VOF2 (Cc), bands: r2scan
functional: constrained RPA (on r2SCAN's bands without spin)
constrained-RPA on-site interaction U for the frontier d manifold: 3.1 eV
U_cRPA/W for the frontier d states: 3.51
energy needed to transfer an electron from one ion to another, normalized by its orbitals' broadening from hopping: 3.56